| crystal | case | method | remark | relaxation volume ΔV<sub>rel</sub> of the -1 charge state, Fermi energy at the valence band edge [Å3] | ΔV<sub>rel</sub> (q = -1, E<sub>F</sub> = E<sub>C</sub>) [Å3] |
|---|---|---|---|---|---|
| hexagonal GeO<sub>2</sub> | Al<sub>Ge</sub>–Al<sub>Ge</sub> pair, ground-state configuration in each charge state | r2SCAN | not checked against measurements | 8.1 | 1.4 |